DFT results

## one silver atom on free-standing graphene with a double vacancy whose 4 edge atoms are replaced by oxygen
HSE06+rVV10 on r2SCAN+rVV10 geometries results
remark: not checked against measurements
barrier to pass through the sheet from where it lands: 2.06 eV

## Os (osmium) (P6₃/mmc), self-supporting film (orientation (101̄0), thickness 3.09 nm), atomic layers: 26, termination: Os (both surfaces), as-cut outer layer spacing: 0.79 Å
DFT-r2SCAN results
remark: magnetic here, unlike the bulk, perhaps spuriously; functionals differ widely on its moments
density of states at the Fermi level: 0.667 states/(eV atom)

## gas-phase ion-pair formation e⁻ + Zn(Me-amd)2 → Zn(Me-amd)⁺ + Me-amd⁻ + e⁻, Me-amd: N,N'-dimethylacetamidinato
ωB97M-V//ωB97X-D3(BJ) results
remark: not checked against measurements
thermochemical threshold energy at 0 K: 8.56 eV

## amorphous TiO2 with 4.1 OH per nm², tetrakis(dimethylamido)hafnium adsorbed on a full inhibitor layer of pyridine (bound by pyridine + H* → C5H6N*; 1.4 per nm²), less one molecule per cell,, 1.46 nm² cell
HSE06-D3(BJ)//r2SCAN+rVV10 results
remark: not checked against measurements; one patch of a glass that a learned potential made
molecular adsorption energy (negative if bound): -2.37 eV